DFT results

At the SevenNet-l3i5 (machine-learned potential) level, Ta6SnSb (space group Pm-3) shows a polycrystalline shear modulus in the Voigt-Reuss-Hill approximation of 54.68 GPa, an aggregate Young's modulus Y (VRH) of 149.1 GPa, a Γ-point frequency of the computational cell's topmost phonon branch of 193.9 cm-1, an enthalpy of mixing ΔH_mix from the Pm-3n end members Ta3Sb and Ta3Sn of -4.847 meV atom⁻¹, a Poisson's ratio νH in the Hill approximation of 0.363 and a polycrystalline longitudinal sound velocity of 4.165 km s⁻¹. According to PBEsol, Li2Ga2Se3S (space group Cm) (remark: doubtful) has a polycrystalline shear modulus in the Voigt-Reuss-Hill approximation of 13.13 GPa, an aggregate Young's modulus Y (VRH) of 35.46 GPa, a Poisson's ratio νH in the Hill approximation of 0.350, a polycrystalline longitudinal sound velocity of 3.798 km s⁻¹, an aggregate shear-wave velocity VS of 1.824 km s⁻¹ and a θD from the mean sound velocity of 217.2 K.